First-principles data

Formula  System  Functional  Remark  Result
clean (001)-oriented monoclinic HfO$_{2}$ surface  surface O atom (bonded to Hf, and to Cl of the adsorbate; 0.6 Å above the adsorbate-free surface's top heavy atom) beside reacted ClF3 (split into ClF (on O) and 2 × F (on Hf)), adsorbate coverage of 0.95 per nm²  HSE06 ΔSCF on r²SCAN+rVV10 geometries  its lab check passed, but had no case like this; the surface is metastable, as it has a lower form; other products may be lower  O 1s binding energy (referenced to the vacuum level of the adsorbate-free surface, calibrated to one measured line) 538.47 eV; O 1s CLS relative to the substrate component 2.43 eV
low-density a-InGaZnO$_{4}$ model with ρ = 5.24 g·cm⁻³  O atom (bonded to 4 In; 3.48 Å from the defect) at interstitial H (charge -1; as a hydroxyl; nearest metals Zn at 2.6 Å, In at 2.7 Å, Ga at 3.4 Å, Ga at 3.5 Å and Zn at 3.6 Å)  LAK on r²SCAN geometries  such values missed their lab check; a learned potential made the glass; metals trap two of the electrons, and in HSE06 such forms are almost never as stable as charge +1; includes a lasting rearrangement of the glass  nuclear quadrupole coupling constant C_Q of ¹⁷O 2.05 MHz
clean GaAs(110) surface under −1.5% in-plane strain  reaction PH3(g) → PH2* + H* (dissociative adsorption; PH2 goes to the Ga atom and H to the As atom) at two bonded surface atoms (bare Ga and bare As), surface cell area 1.31 nm²  transition-state theory on rev-vdW-DF2//r²SCAN+rVV10  r2SCAN+rVV10 missed its lab check on barriers  base-10 logarithm of the per-site rate (s⁻¹, per free site) of barrier crossing from the gas at 1 Torr and 400 °C -3.1; base-10 logarithm of the per-site rate (s⁻¹, per free site) of barrier crossing from the gas at 1 Torr and 550 °C -2.1; base-10 logarithm of the per-site rate (s⁻¹, per free site) of barrier crossing from the gas at 1 Torr and 700 °C -1.3; log10 of the rate coefficient in s⁻¹ for crossing the barrier out of the adsorbed state at 400 °C 2.8; log10 of the rate coefficient in s⁻¹ for crossing the barrier out of the adsorbed state at 550 °C 4.5; log10 of the rate coefficient in s⁻¹ for crossing the barrier out of the adsorbed state at 700 °C 5.8
N adsorbed on Ti(0001)  1.9 nitrogen atoms per square nanometre, energetically most favourable site  rev-vdW-DF2  this method missed its lab check on pure metals; magnetic, but relaxed without spin  energy of adsorption per nitrogen atom from NH$_{3}$ gas with 3/2 H$_{2}$ gas given off (negative for an exothermic process) -2.26 eV